Ta2N (P-3m1), free-standing 1.17 nm thick (01-11) film, 15 atomic layers, both faces Ta-terminated and cut 0.18 Å above the next N layer by PBEsol on rescaled r2SCAN geometries (remark: this method missed its lab check on elements' work functions) -> Φ 3.86 eV
Ag at the Σ3 (111)[1-10] symmetric tilt grain boundary in bcc W, one solute atom per 0.70 nm² by r²SCAN (remark: only its sign was checked against measurements) -> Rice-Wang change in work of separation per solute atom, solute left in its as-cleaved position (negative if embrittling) -1.25 eV, work of separation with solute minus that without, per area (solute not moved to another surface site after cleavage) -0.29 J m⁻²
gallium phosphide (GaP), Pt_Ga center, net magnetization 0 μB (q = -1), 1 μB (q = -2) by r²SCAN (remark: the spin is unsure; a lower electronic state was found; such energies were too low in their lab check) -> vertical luminescence energy for conduction-band electron capture, initial defect charge -1 0.44 eV, vertical optical transition energy for electron ionization at q = -2 0.87 eV, Eem^vert (h⁺ capture, initial q = -2) 0.97 eV, vertical absorption energy for exciting a valence band electron to the defect at charge -1 1.41 eV
orthorhombic AlY (Cmcm, orthorhombic), randomly distributed Y vacancies, c = 6.2/100 per lattice site, or 12% relative to Y sites only by PBEsol (remark: even the perfect host changes shape in PBEsol, so it may not keep this structure; the lattice partly rebuilt itself on relaxing; a cell changed shape, which a film might not allow) -> density 3.88 g/cm^3, relative volume difference from the pristine crystal with the same number of sites (uncertain by 0.5 percentage points or more) -9.1 %
hydroxylated α-quartz SiO2(0001) (9.7 geminal silanols/nm²), etch step (*O)Si(OH)3 + H2O(g) + H2O(g) → *OH + H2O(g) + Si(OH)4(g) (H2O breaking the last Si-O back bond, with a second H2O as the proton's relay; once the site has reacted with 1 H2O), computational cell spanning 1.44 nm² in the surface plane by transition-state theory on rev-vdW-DF2//r2SCAN+rVV10 (remark: r2SCAN+rVV10 missed its lab check on barriers; a higher saddle may lie on the way; the products lie above the transition state) -> log10 k (k in s⁻¹, reaction from the adsorbed state, 25 °C) -25.6, log10 k (k in s⁻¹, reaction from the adsorbed state, 250 °C) -9.9, log10 k (k in s⁻¹, reaction from the adsorbed state, 600 °C) -1.6
ordered Hf0.5Zr0.5O2 (Pc, monoclinic), Ta_Hf–N_O center, alloy with ordered site occupancies, energetically preferred defect structure taken separately for each charge by HSE06 (remark: not checked against measurements) -> ΔEf (q = -2, EF = E_VBM) at a hydrostatic volume change ΔV/V0 = -1.5% 100 meV, ΔEf (q = -2, EF = E_VBM) at a hydrostatic volume change ΔV/V0 = +1.5% -93 meV, formation energy at -2% (001) biaxial strain relative to the unstrained crystal, charge state -2, Fermi level at the valence band maximum 17 meV, formation energy at +2% (001) biaxial strain relative to the unstrained crystal, charge state -2, Fermi level at the valence band maximum -131 meV, ΔEf (q = -2, EF = E_VBM) at -1% strain under uniaxial stress along [100] -24 meV, ΔEf (q = -2, EF = E_VBM) at +1% strain under uniaxial stress along [100] 18 meV
free-standing (101) slab of polar orthorhombic (Pca21) ZrO2 with 8 cation layers, polarization along c, HF adsorbed on both sides, 1 per side per 37 Å² surface cell by r2SCAN+rVV10 (remark: not checked against measurements; it may have no barrier to the lower form; only metastable) -> mean bond length of F bound to 1 cation (at the polarization's negative face) 1.91 Å, mean Bader charge of F bound to 1 cation (at the polarization's negative face) -0.70 e, average metal–oxygen bond distance for O bonded to 2 cations at the negatively poled surface 1.96 Å, average Bader charge of 2-fold cation-coordinated oxygen at the negatively polarized surface -1.23 e, average metal–oxygen bond distance for O bonded to 3 cations at the negatively poled surface 2.13 Å, average Bader charge of 3-fold cation-coordinated oxygen at the negatively polarized surface -1.32 e
[Ru(OH)4(H2O)2](aq) + HSO4⁻(aq) + H⁺(aq) ⇌ [RuO(SO4)(H2O)4](aq) + H2O, ligand, in any protonation state: sulfate by LC-ωPBE-D3(BJ)/SMD//B3LYP-D4 with no outer waters and a literature proton hydration energy (remark: not checked against measurements, and ωB97M-V/SMD's mean absolute error on binding constants is 9.3 log units) -> decimal logarithm of the equilibrium constant K at 25 °C 9.2